Simulation summary

With DFT-r2SCAN, we obtain for the Σ9 symmetric tilt CSL boundary in fcc Ir with boundary plane (114) and misorientation axis [1-10] (remark: this method missed its lab check; a lower structure may exist) a grain boundary energy of 1.63 J/m² and an excess volume per area of 0.31 Å. With DFT-r2SCAN, we obtain for the Σ51 (117)[1-10] symmetric tilt grain boundary in fcc Au (remark: this method missed its lab check) a grain boundary energy of 0.342 J/m² and an excess volume per area of 0.30 Å. Calculations on the Σ17 (530)[001] symmetric tilt grain boundary in fcc Ag with DFT-PBEsol (remark: the same calculation in r2SCAN missed its lab check) yield a grain boundary energy of 0.641 J/m². With DFT-r2SCAN, we obtain for Σ3 [1-10]((11 11 -1)/(115)) asymmetric tilt GB of fcc Rh (remark: this method missed its lab check) a grain boundary energy of 0.951 J/m² and an excess volume per area of 0.18 Å.